| formula | system | functional | remark | result |
|---|---|---|---|---|
| a-In-Zn-O (cation ratio In:Zn = 5:1) | O atom (bonded to 4 In; 3.92 Å from the defect) at an O vacancy holding one H (charge -1; as H on metal; the missing O was bonded to 3 In; nearest metals In at 1.8 Å, In at 2.1 Å, In at 2.4 Å, In at 3.4 Å and In at 3.6 Å) | HSE06 on r²SCAN geometries | such values missed their lab check; a learned potential made the glass; it may ionize in a larger cell; metals trap two of the electrons, and in HSE06 such forms are almost never as stable as charge +1 | ¹⁷O quadrupolar coupling constant C_Q 2.27 MHz |
| amorphous In-Zn oxide (In:Zn = 1:5) | O atom (bonded to 4 Zn at 1.99 to 2.03 Å), defect-free, quenched sample 3 | r²SCAN with semicore states | such values missed their lab check; a learned potential made the glass | ¹⁷O quadrupolar coupling constant C_Q 2.38 MHz |
| a-InGaZnO4 at a low density of 5.24 g/cm³ | O atom (bonded to 2 In and 2 Ga; to 2 In and 1 Ga without the defect; 2.93 Å from the defect) at an O vacancy holding two H (charge 0; as two H on metals; the missing O was bonded to 1 In, 1 Ga and 1 Zn; nearest metals Ga at 1.7 Å, Zn at 2.0 Å, In at 2.6 Å, Zn at 3.0 Å and In at 3.6 Å) | HSE06 on r²SCAN geometries | such values missed their lab check; a learned potential made the glass; includes a lasting rearrangement of the glass; the sign means little, as η is near 1 | ¹⁷O quadrupolar coupling constant C_Q 2.54 MHz |
| a-Ga-Zn-O (cation ratio Ga:Zn = 1:5) | O atom (bonded to 1 Ga and 2 Zn; 2.64 Å from the defect) at an O vacancy with one H 2.3 Å away (charge -1; as H on metal; the missing O was bonded to 2 Ga and 1 Zn; the metals nearest to the vacant site are Ga at 1.6 Å, Ga at 1.8 Å, Zn at 2.5 Å, Zn at 2.9 Å and Zn at 3.3 Å) | r²SCAN | such values missed their lab check; a learned potential made the glass; metals trap two of the electrons, and in HSE06 such forms are almost never as stable as charge +1 | ¹⁷O quadrupolar coupling constant C_Q 4.87 MHz; η_Q 0.36 |